According to DFT-r2SCAN, Cu2 Li4 Ni1 O5 (Pmmm) has a net moment of 0.00 μB per atom.
According to DFT-r2SCAN, Hf5 Ni1 Os4 (P4/mmm) has a net moment of 0.00 μB per atom.
At the r2SCAN+rVV10 level, K1 S3 Ta1 (Pna2_1) shows a net moment of 0.00 μB per atom.
According to r2SCAN+U, Co2 Li2 O12 S3 (C2) has a net moment of 0.00 μB per atom.
According to DFT-r2SCAN, Yb2Au (Pnma) has a net moment of 0.00 μB per atom.
According to r2SCAN+rVV10, Cs3 I7 Ni2 (Cm) has a net moment of 0.00 μB per atom.
According to r2SCAN+D4, mercuric bromoiodide (Cmc2_1) has a net moment of 0.00 μB per atom.
At the r2SCAN+U level, orthorhombic Nd2NiO4 (Cmce) (remark: 4f moments left out) shows a net moment of 0.00 μB per atom.
According to DFT-r2SCAN, Ba1 O4 Re1 (I4_1/a) has a net moment of 0.00 μB per atom.
At the DFT-PBE level, zirconium silicon sulfide (P4/nmm) shows a net moment of 0.00 μB per atom.
According to PBE+D3, C6H3N2Br5 (P1) has a net moment of 0.00 μB per atom.
At the DFT-r2SCAN level, CeCo4B4-type LuRh4B4 shows a net moment of 0.00 μB per atom.